- MgPaSbO6 (space group P-31c): DFT-r2SCAN E_hull 17 meV atom⁻¹, atomisation energy per atom 5.87 eV per atom, density ρ 7.04 g/cc, formation energy with SOC -2.802 eV per atom